{"compound": "non-crystalline InGaZnO4", "system": "O atom (bonded to 2 In, 1 Ga and 1 Zn; 3.19 Å from the defect) at an O vacancy holding two H (charge 0; as two H on metals; the missing O was bonded to 3 In and 1 Zn; nearest metals In at 2.1 Å, In at 2.3 Å, Zn at 2.3 Å, In at 2.4 Å and Zn at 2.9 Å)", "method": "DFT-r2SCAN", "remark": "not checked against measurements; a learned potential made the glass; includes a lasting rearrangement of the glass; with the core hole its sign may differ", "initial-state O 1s binding-energy shift (relative to its element's mean in the defect-free film) [eV]": 0.46, "initial-state O 1s binding-energy shift (relative to the same atom without the defect) [eV]": 0.22}